DFT results

* interstitial Mo in amorphous HfAl2O5, E_F at midgap: DFT (r2SCAN) (remark: not checked against measurements; a learned potential made the glass; a higher charge may be more stable) ground-state charge state 3 e
* added aluminum atom in borosilicate glass with B:Si = 4:15, E_F at midgap: HSE06 on r2SCAN geometries (remark: not checked against measurements; the glass is a bond-switching model) ground-state charge state 1 e
* an extra La atom in amorphous SiOₓ with x = 1.5, Fermi level at mid-gap: r2SCAN+rVV10 on r2SCAN geometries (remark: not checked against measurements; the glass is a bond-switching model) ground-state charge state 1 e
* an extra Ba atom in amorphous Si3N4, Fermi level at mid-gap: PBEsol on r2SCAN geometries (remark: not checked against measurements; a learned potential made the glass; no lower charge was tried; the guest binds to a flaw of the glass in some cells; this method may prefer other sites) ground-state charge state 0.00 e
* an extra K atom in amorphous La2Si2O7, Fermi level at mid-gap: DD-PBE0 on r2SCAN geometries (remark: not checked against measurements; a learned potential made the glass) ground-state charge state 1 e
* interstitial Al in amorphous Zn2SiO4, E_F at midgap: PBEsol on r2SCAN geometries (remark: not checked against measurements; a learned potential made the glass) ground-state charge state 3 e
* interstitial Cs in amorphous InGaZnO4, E_F at midgap: PBEsol on r2SCAN geometries (remark: not checked against measurements; a learned potential made the glass) ground-state charge state 1 e
* interstitial Mo atom in porous organosilicate glass (SiCOH) with two methyls per three Si atoms, E_F at midgap: DFT (r2SCAN) (remark: not checked against measurements; the glass is a bond-switching model; a higher charge may be more stable) ground-state charge state 1 e